Calculated properties

Q: What does harmonic transition-state theory on optB88-vdW//rev-vdW-DF2 give for the step N₂H₄* + Cl* → NH₂NH* + HCl* on Ru(0001) with a preadsorbed Cl coverage of 6.9 nm⁻² (slab area 1.02 × 10⁻¹⁴ cm² per cell) (remark: the same calculation in rev-vdW-DF2 missed its lab check on clean surfaces' barriers; the barrier may be too high, as the path starts above the reactants' lowest state)?
A: The log10 of the forward rate constant in s⁻¹ (200 °C, per site at unit coverages) is 1.1, the log10 of the forward rate constant in s⁻¹ (300 °C, per site at unit coverages) is 3.6 and the log10 of the forward rate constant in s⁻¹ (400 °C, per site at unit coverages) is 5.4.